Calculated properties

ωB97X-D3(BJ) gives the gas-phase silylation W((CH3)3CN)2(N(CH3)2)2 + SiH4 → W((CH3)3CN)2(N(CH3)2)(SiH3) + HN(CH3)2 a W-Si bond length in the first product (bond formed by the reaction) of 2.54 Å, a Mayer bond index for the W-Si bond formed in the first product of 1.00, a W Hirshfeld charge (first product) of 0.50 e, a newly formed H–N bond distance in product 2 of 1.01 Å and a Mayer bond order of the second product's new hydrogen–nitrogen bond of 0.98.